DFT results

At the r2SCAN level, Si (space group Fd-3m) (under (111)[11-2] shear, all other stress components relaxed) shows a bond length d of the most stretched Si–Si pair at a shear strain of 38.5% of 2.424 Å, a bond length d of the most stretched Si–Si pair at a shear strain of 42% of 2.430 Å and a bond length d of the most stretched Si–Si pair at a shear strain of 45.5% of 2.437 Å.

At the transition-state theory on rev-vdW-DF2//r2SCAN+rVV10 level, the reaction SiH2(g) + CH3* → CH2(SiH3)* (insertion in a surface bond) at a surface Si atom at a step's edge on stepped 4H-SiC(000-1) surface with bilayer steps, H-terminated except at the reaction site (H adsorbed on a neighbouring Si atom, 2.62 nm² slab cell) (remark: not checked against measurements; a structure isn't fully relaxed) shows a decadic logarithm of the rate per available site in 1/s, from the gas phase over the barrier, at 1 Torr and 1100 °C of 0.9, a decadic logarithm of the rate per available site in 1/s, from the gas phase over the barrier, at 1 Torr and 1350 °C of 1.3 and a decadic logarithm of the rate per available site in 1/s, from the gas phase over the barrier, at 1 Torr and 1600 °C of 1.5.

At the r2SCAN+rVV10 level, the band of the O-H stretch of OH bonded to Si (the lower in wavenumber of 2 such; one mode per cell) at the reacting site after the step Hf-O-H* + HfCl4 → Hf-O-HfCl3* + HCl (earlier: HfCl4 binds at O-H and loses Cl as HCl, then H2O replaces the grafted group's Cl with OH, releasing HCl (three times)) on (101) surface of α-cristobalite SiO2 with 4.9 Q³ silanols/nm² (1.6 nm² supercell) (remark: the product may have lower forms) shows a mean length of the bonds involved in the stretch of 0.966 Å and an interatomic force constant along the bond axis, from the Cartesian Hessian of 48.2 eV/Å².

According to LDA + Landauer transport, the hcp Ru(0001) / B20 CoSi(001) junction (layers listed bottom to top, 15:5 commensurate supercell, up to 1.2% strain, close-packed directions misaligned by 3° between successive crystals) (remark: the same calculation in r2SCAN missed its lab check on sharp joins of pure metals; an idealized interface; sensitive to the cell, as the crystal has few channels; its magnetic state is unsure) has a specific resistance (resistance × area) of 17.4 fΩ m², a mean electron reflectivity seen from the lower Ru of 97.5 %, a R̄ for electrons incident from the upper CoSi of 46.4 % and an area-normalized Landauer conductance of 0.04145 ×10¹⁵ S/m².

At the r2SCAN level, the Σ19 (116)[1-10] symmetric tilt grain boundary in rock-salt MgO shows a nearest-neighbor Mg-Mg distance of 2.78 Å, a shortest magnesium-oxygen distance of 1.82 Å and a nearest-neighbor O-O distance of 2.85 Å.

At the HSE06-D3//r2SCAN+rVV10 level, AlCl3 adsorbed on monolayer MoSe2 (freestanding) (coverage 0.66 × 10¹⁴ cm⁻², molecular state) (remark: not checked against measurements) shows an adsorption energy relative to ½ Al2Cl6 of -0.43 eV.

According to harmonic transition-state theory on optB88-vdW//rev-vdW-DF2, the reaction NH2* → NH* + H* on Si-terminated C54-TiSi2(111) (remark: the same calculation in rev-vdW-DF2 missed its lab check on barriers) has a base-10 logarithm of the forward reaction rate constant in s⁻¹ at 200 °C of 2.8, a base-10 logarithm of the forward reaction rate constant in s⁻¹ at 300 °C of 4.6, a base-10 logarithm of the forward reaction rate constant in s⁻¹ at 400 °C of 5.9 and a log10 of the backward rate constant in site⁻¹ s⁻¹ at 300 °C and unit coverages of 3.8.

According to PBE0-D3(BJ)//ωB97X-D3(BJ), electron-impact dissociative attachment of VO(OH) gas forming V(OH) and O⁻ (remark: not checked against measurements) has a thermochemical threshold at 0 K of 4.77 eV.

At the rev-vdW-DF2 level, the dissociation of adsorbed CH3C(N)NH into adsorbed CH3C(N)N and H on the Al/Co-terminated CoAl(110) surface (remark: this method missed its lab check) shows a forward barrier Ea,fwd, referenced to the adsorbed reactant of 0.93 eV.

According to transition-state theory on HSE06-D3(BJ)//r2SCAN+rVV10, the reaction [C2H5S2]* + MoO2Cl2 → Cl* + [C2H5S2]MoO2Cl at a full inhibitor layer of 1,2-ethanedithiol (bound by ethanedithiol + OH* → C2H5S2* + H2O; 2.7 per nm²) on amorphous Al2O3 surface bearing 7.2 OH groups per nm² (1.11 nm² supercell, gas pressure 10 Pa) (remark: not checked against measurements; in the adsorbed product the ligand only bridges to the surface; one patch of a glass that a learned potential made; the separated products may be too high; the slab has a lower form; with estimated vibrations) has an Ea,des of the gaseous product at 400 °C (Arrhenius) of 1.44 eV and a log10 k_des (k_des in s⁻¹) for the gaseous product at 400 °C of 9.3.

At the rev-vdW-DF2//r2SCAN+rVV10 level, the reaction SnCl2(g) → SnCl2* (addition to dangling bonds; the Sn atom bridges the two sites) at neighbouring atoms of two dimers in one row (bare Ge and bare Ge) on clean Si(001)-2×1 (2.36 nm² cell) (remark: r2SCAN+rVV10 missed its lab check on barriers; a lower path may exist; other bonds change too; the saddle covers only part of the step; the saddle may be that of another motion) shows an activation energy with respect to the adsorbed reactant of 0.08 eV and a saddle-point energy relative to the separated reactants of -2.04 eV.

According to LDA, polar orthorhombic (Pca21) HfO2 with Sn on 6.25% of the cation sites (stress-free, one quasi-random Hf30Sn2O64 cell) has a mean static dielectric constant at fixed strain of 21.0, a static dielectric constant along the long a axis at fixed strain of 18.7, a static dielectric constant along b at fixed strain of 23.0 and an εcc(0) at fixed strain, c being the polar axis of 21.2.

According to DD-RSH-CAM, N_i in Dy2O3 (space group Ia-3) (remark: the guest may have taken a host atom's site) has a nearest-neighbor N-Dy distance (charge state -3) of 2.14 Å.

At the CCSD(T)//ωB97X-D3(BJ) level, the gas-phase dissociative electron attachment e⁻ + GaHMe → GaMe + H⁻ (remark: not checked against measurements) shows a thermochemical threshold at 0 K of 0.83 eV.

According to PBE0-D3(BJ), the gas-phase reaction Se(NiPr2)2 → Se(NiPr2) + NiPr2 has a r(Se-N), leaving ligand, reactant geometry of 1.834 Å, a total Mayer-Wiberg bond order to the leaving ligand of 0.90, a relaxed force constant (1/compliance constant) of the scissile bond of 224 N/m, a q_Bader(leaving ligand) in the reactant of -0.38 e and an electronic dissociation energy to frozen fragments of 180 kJ/mol.

At the r2SCAN level, TiN (space group Fm-3m) (tensile axis ∥ [210], all other σij = 0) shows a Ti-N bond length (most elongated bond of this type) under a tensile strain of 0% of 2.116 Å, a Ti-N bond length (most elongated bond of this type) under a tensile strain of 1% of 2.130 Å, a Ti-N bond length (most elongated bond of this type) under a tensile strain of 2.5% of 2.153 Å, a Ti-N bond length (most elongated bond of this type) under a tensile strain of 5% of 2.192 Å, a Ti-N bond length (most elongated bond of this type) under a tensile strain of 7.5% of 2.235 Å and a Ti-N bond length (most elongated bond of this type) under a tensile strain of 10% of 2.280 Å.

At the rev-vdW-DF2 with spin-orbit coupling level, the AbA BcB AbA BcB AbA BcB polytype of 6-layer WSe2 (stacking listed bottom to top, anions in uppercase) (remark: not checked against measurements) shows a ΔV (electrostatic potential averaged over atomic sites, layer 2 − layer 1, counted from the bottom) of -40.4 mV, a ΔV (electrostatic potential averaged over atomic sites, layer 3 − layer 2, counted from the bottom) of 49.6 mV, a ΔV (electrostatic potential averaged over atomic sites, layer 4 − layer 3, counted from the bottom) of -49.4 mV, a ΔV (electrostatic potential averaged over atomic sites, layer 5 − layer 4, counted from the bottom) of 49.4 mV and a ΔV (electrostatic potential averaged over atomic sites, layer 6 − layer 5, counted from the bottom) of -60.0 mV.

At the HSE06 on r2SCAN+rVV10 geometries level, a free-standing (010) slab of monoclinic (P21/c) HfO2 with 3 cation layers (bare surfaces) (remark: not checked against measurements; it may have no barrier to the lower form; only metastable; the k-mesh can miss a band edge) shows an IP (average of both sides) of 8.42 eV, an average electron affinity (EA) of the top and bottom surfaces of 3.47 eV and a calculated band gap (counting any surface states) of 4.95 eV.

According to r2SCAN, an O atom (bonded to 2 Ga and 2 Zn; 2.71 Å from the defect) at an O vacancy holding one H (charge -1; as H on metal; the missing O was bonded to 1 In and 2 Ga; nearest metals Ga at 1.9 Å, In at 2.0 Å, Ga at 2.7 Å, Zn at 3.1 Å and Zn at 3.3 Å) in amorphous InGaZnO_x (In/Ga/Zn molar ratio 2/1/1) (remark: such values missed their lab check; a learned potential made the glass; it may ionize in a larger cell; metals trap two of the electrons, and in HSE06 such forms are almost never as stable as charge +1) has a nuclear quadrupole coupling constant C_Q of ¹⁷O of -3.57 MHz and a ηQ of 0.59.

According to ωB97M-V//ωB97X-D3(BJ), the gas-phase dissociation PhNO2⁺ → C6H4NO2 (SMILES O=[N+]([O-])c1[c]cccc1) + H⁺ (parent molecule: nitrobenzene) (remark: not checked against measurements) has an E_diss at 0 K of 8.64 eV.

At the r2SCAN+rVV10 level, SiMe3Cl adsorbed on bare monoclinic ZrO2(-111) (coverage 0.75 per nm², reacted: split into SiC3H9 (on O) and Cl (on Zr), 1 Si-Cl bond opened) (remark: not checked against measurements; other products may be lower) shows a reaction energy for chemisorption from the gas, with reaction at the surface (negative = exothermic) of -2.46 eV.

According to r2SCAN-D4/SMD//B3LYP-D4 with 12 explicit outer waters, the half-reaction [WO2(OH)(H2O)3]⁺(aq) + H⁺(aq) + e⁻ → [WO(OH)2(H2O)3]⁺(aq) (remark: the method's mean absolute error on like measurements is 0.30 V) has an E°_red (vs. SHE) of -0.73 V.

According to PBEsol on r2SCAN geometries, Co_i diffusion in Ti5Si3 (space group P6_3/mcm) (remark: not checked against measurements) has a migration barrier Em (∥ [001]) of 0.46 eV, an upper limit on the migration energy for diffusion in all three dimensions of 2.32 eV and a formation energy of the highest transition state for Co migration, referenced to bulk Co of 0.82 eV.

According to r2SCAN+rVV10, one Ar atom on free-standing graphene with a divacancy whose 4 rim atoms are replaced by O (bound by physisorption) has a M_tot (spin) of 0.00 μ_B.